First-principles data

Cs₂PtHgBr₆ (I4/mmm), v_Br⁰ center (next to 1 Hg), 30-atom cell, from the pure elements by hybrid DFT (HSE06) (remark: doubtful: it includes the strain energy of another functional's geometry) -> defect formation energy 1.95 eV
Nb₃NiS₆ (P6₃22) by hybrid DFT (HSE06) -> largest spin moment on one atom 1.467 μB
Ga4BP5 (R3m) by r2SCAN+SOC -> mean electron mass 0.23 m_e
Ti3Co2Cu (P-3m1) by DFT (r2SCAN) -> lattice constant a 4.260 Å, lattice constant c 5.237 Å, density 6.556 g/cm³, mean distance to the nearest neighbour 2.602 Å, shortest distance between two atoms 2.595 Å
W₂Ru₂CuNi₃ (Fmmm) by DFT-PBEsol -> energy of formation 0.04 eV/atom
YCu₂Bi₂Te₂O₄ (I4/mmm) by rVV10 -> density of states within about 0.4 eV of the Fermi level 0.178 states/eV per atom
NbMo2WIr8Al4 (I4/mmm) by PET-MAD-S 1.6 (machine-learned potential) -> bulk modulus 219 GPa
ordered W₀.₈Mo₀.₂S₁.₄Se₀.₆ (Cm), freestanding sheet, 2 layers by r2SCAN+D3(BJ) (remark: doubtful) -> electron affinity 4.22 eV
ilmenite-type calcium stannate, (101̄1) face, 9.1 Å film by DFT (r2SCAN) -> electron affinity 2.43 eV
ordered Ga₀.₅Al₀.₅As₀.₂₅Sb₀.₇₅ (P4̄m2) by DD-r2SCANH -> calculated widest gap near the Fermi level 1.167 eV, calculated gap between filled and empty levels 1.167 eV
LaZn2In, (001) film, about 8 Å thick (on the ordered crystal's own axes), with Sn for the outermost In by hybrid DFT (HSE06) -> work function 3.31 eV
ordered InTe₀.₅Se₀.₂₅S₀.₂₅ (R3m), Bi_Te center (site 1 of 2), 1 in 8 by rVV10 (remark: doubtful) -> net spin moment of the cell 0.485 μB, largest spin moment on one atom 0.137 μB